Relaxed structures from a DFT study of the reaction Rh(EtCp)(CO)2* + O* → Rh(cyclo[C(CHCH3)CHCHCHCH])(CO)2* + OH* on Rh(111) precovered with 7.6 O per nm²

They can include metastable forms and reference structures, such as a clean host or a free molecule. Learned potentials proposed many of the starting structures, and made any amorphous part.

A slab (O12Rh100), relaxed in rev-vdW-DF2 with the first 50 atoms held:
112
Lattice="13.4753 0 0 -6.7377 11.67 0 0 0 25" pbc="T T F"
Rh 0 1.556 6
Rh 2.695 1.556 6
Rh 5.39 1.556 6
Rh 8.085 1.556 6
Rh 10.78 1.556 6
Rh -1.347 3.89 6
Rh 1.348 3.89 6
Rh 4.043 3.89 6
Rh 6.738 3.89 6
Rh 9.433 3.89 6
Rh -2.695 6.224 6
Rh 0 6.224 6
Rh 2.695 6.224 6
Rh 5.39 6.224 6
Rh 8.085 6.224 6
Rh -4.043 8.558 6
Rh -1.347 8.558 6
Rh 1.348 8.558 6
Rh 4.043 8.558 6
Rh 6.738 8.558 6
Rh -5.39 10.892 6
Rh -2.695 10.892 6
Rh 0 10.892 6
Rh 2.695 10.892 6
Rh 5.39 10.892 6
Rh 1.348 0.778 8.2
Rh 4.043 0.778 8.2
Rh 6.738 0.778 8.2
Rh 9.433 0.778 8.2
Rh 12.128 0.778 8.2
Rh 0 3.112 8.2
Rh 2.695 3.112 8.2
Rh 5.39 3.112 8.2
Rh 8.085 3.112 8.2
Rh 10.78 3.112 8.2
Rh -1.347 5.446 8.2
Rh 1.348 5.446 8.2
Rh 4.043 5.446 8.2
Rh 6.738 5.446 8.2
Rh 9.433 5.446 8.2
Rh -2.695 7.78 8.2
Rh 0 7.78 8.2
Rh 2.695 7.78 8.2
Rh 5.39 7.78 8.2
Rh 8.085 7.78 8.2
Rh -4.043 10.114 8.2
Rh -1.347 10.114 8.2
Rh 1.348 10.114 8.2
Rh 4.043 10.114 8.2
Rh 6.738 10.114 8.2
Rh -1.347 2.336 10.341
Rh 4.048 2.326 10.347
Rh 6.733 2.326 10.346
Rh 9.432 2.346 10.346
Rh 5.39 9.327 10.347
Rh 2.692 0 10.383
Rh 5.389 0 10.361
Rh 1.345 2.343 10.354
Rh -2.693 4.685 10.362
Rh 0.014 4.681 10.39
Rh 2.709 4.672 10.37
Rh 5.379 4.679 10.377
Rh 8.067 4.671 10.354
Rh -4.046 7.014 10.371
Rh -1.349 6.99 10.376
Rh 1.351 7.014 10.372
Rh 4.029 7.005 10.387
Rh 6.746 7.002 10.382
Rh -2.69 9.345 10.379
Rh -0.012 9.338 10.377
Rh 2.692 9.324 10.383
Rh 8.084 9.325 10.383
Rh 1.352 11.662 10.373
Rh 4.04 11.656 10.378
Rh 6.738 11.662 10.381
Rh -0.062 1.576 12.514
Rh 2.641 1.569 12.549
Rh 8.156 1.605 12.502
Rh 10.777 1.615 12.512
Rh -1.347 3.85 12.526
Rh 6.734 3.881 12.547
Rh 5.386 6.206 12.55
Rh 9.41 3.85 12.566
Rh 2.709 6.219 12.608
Rh 8.062 6.182 12.593
Rh -1.367 8.539 12.62
Rh -5.389 10.958 12.611
Rh -2.664 10.973 12.637
Rh -0.03 10.955 12.642
Rh 2.691 10.956 12.62
Rh 5.44 1.56 12.686
Rh 1.314 3.857 12.666
Rh 4.078 3.895 12.696
Rh -2.698 6.143 12.669
Rh -0.017 6.168 12.664
Rh 4.014 8.509 12.716
Rh 6.766 8.497 12.706
Rh -4.073 8.563 12.674
Rh 1.365 8.578 12.663
Rh 5.372 10.935 12.656
O -2.723 7.743 13.849
O -0.003 7.769 13.84
O -4.028 10.2 13.843
O 6.754 10.169 13.839
O 5.388 0.016 13.949
O 2.668 3.01 13.857
O 5.511 3.16 13.897
O 9.338 5.329 13.854
O 1.403 5.451 13.861
O 5.389 7.626 13.895
O 1.325 10.201 13.854
O 4.013 10.174 13.858
